Simulation summary

With HISS, we obtain for the (11-20) BaNbRhO6 surface in P312, trigonal (7.9 Å thick film) a conduction band minimum below the vacuum level of 5.4 eV.
With PBEsol, we obtain for the (110) In2Ti2O7 surface in C2/m, monoclinic (10.4 Å thick film) a conduction band minimum below the vacuum level of 4.2 eV.
Calculations on the (10-10) surface of NaTl2CrCl6 in P-3m1 (11.9 Å film) with r2SCAN yield a conduction band minimum below the vacuum level of 4.1 eV.
Calculations on the (11-20) surface of BaCuSb in P63/mmc (6.8 Å film) with N12 yield a conduction band minimum below the vacuum level of 2.7 eV.
Calculations on the (010) surface of CuAlSeTe in Cc (8.2 Å film) with mTASK yield a conduction band minimum below the vacuum level of 2.9 eV.
With HSE06, we obtain for the (010) surface of Cu2CdGeSeTe3 in Cm (8.5 Å film) a conduction band minimum below the vacuum level of 4.0 eV.
Calculations on a sheet of YFBr2 with r2SCAN+rVV10 yield a conduction band minimum below the vacuum level of 3.5 eV.
In experiments on Cu2O (cuprite, Pn-3m), the electron affinity is 3.1 eV (300 K, approximate). Calculations on the (101) Cu2O surface in P43212, tetragonal (10.5 Å thick film) with HSE06 (remark: doubtful: the cells may differ in a second way, such as a distortion that only some of them made, so their differences needn't come from the stated change) yield a conduction band minimum below the vacuum level of 4.2 eV.